Computed values

Q: What does MACE-MPA-0 (machine-learned potential) give for ScBi3O4S2 (space group Amm2) (remark: doubtful: the cell and its end members may not have kept one structure)?
A: The Bi2O2S–Sc2O2S mixing energy (I4/mmm endmembers as reference) is 44.44 meV per atom.